Ca3Hf2TaN6(100) surface in C2/m, 13.9-Å-thick slab | HSE | calculated VBM–CBM gap 0.0 eV
NbVC in P3m1, Ge-on-C substitution (next to 6 V), on 1 of 12 sublattice sites | GGA-PBEsol | substitution energy E_sub 3.5 eV
MgHgZn2Se3S in Cm | r²SCAN | transverse wave speed c_T in a polycrystalline solid 1.994 km s⁻¹ | Debye temperature from elastic constants 230.0 K
Sr2Cu in Pnma, (010) surface, 4.3 Å film | r²SCAN+SOC (remark: doubtful: it includes the strain energy of another functional's geometry) | γ_surf 0.5 J/m²
ordered Sn0.75Ge0.25Se in P2/c | MACE-MPA-0 (machine-learned potential) | wavenumber of the lowest-lying optical phonon at the Brillouin zone centre (negative if imaginary) -49.38 cm⁻¹
Pd2AgSn in P4/mmm, neutral interstitial Ag, supercell of 32 atoms | r²SCAN (remark: doubtful: a label or description may not fit the structure that was computed) | largest displacement magnitude among host-lattice atoms 2.329 Å
Y2CSe in P63/mmc, Sb substituting for Se, 1 in 8 | HSE | substitution energy E_sub 3.4 eV
Rb2PdH4 in P42/mnm | BLYP | C44 3.52 GPa | isotropic Poisson ratio (VRH) 0.305 | polycrystalline P-wave velocity 2.457 km s⁻¹ | transverse wave speed c_T in a polycrystalline solid 1.300 km s⁻¹ | Debye temperature from elastic constants 152.2 K